First-principles data

diffusion of the pair of substitutional W and a vacancy on Rh sites along the Σ3 (111)[1-10] symmetric tilt grain boundary in CsCl-type RhAl by PBEsol (remark: not checked against measurements) → segregation energy from the same defect in bulk RhAl (negative if bound) -0.87 eV